We ran DFT (PBEsol) on Na₃PS₄ in Pmn2₁, orthorhombic and found that its formation energy is -0.85 eV/atom.
We ran MACE-MPA-0 (machine-learned potential) on Nb₂ZrBaO₈ in P-3m1, trigonal and found that its formation energy is -3.00 eV/atom.
We ran MACE-MPA-0 (machine-learned potential) on Zr₄I₈BrCl₃ in Cm, monoclinic (remark: doubtful: it includes the strain energy of another functional's geometry) and found that its formation energy is -1.37 eV/atom.
When VHf₂Te₆ in C2/m, monoclinic is calculated with MACE-MPA-0 (machine-learned potential) (remark: doubtful: it includes the strain energy of another functional's geometry), the formation energy is -0.66 eV/atom.
We ran DFT (PBEsol) on SnGa₈ in I4/mmm, tetragonal and found that its formation energy is 0.00 eV/atom.
When SrTe in P63/mmc is calculated with DFT (PBEsol), the formation energy is -1.68 eV/atom.
When PdZr₂Se₆ in C2/m, monoclinic is calculated with BEEF-vdW (remark: doubtful: it includes the strain energy of another functional's geometry), the formation energy is -0.85 eV/atom.
When Ba2GeNAs in P21/m is calculated with PET-MAD-S 1.6 (machine-learned potential), the formation energy is -0.90 eV/atom.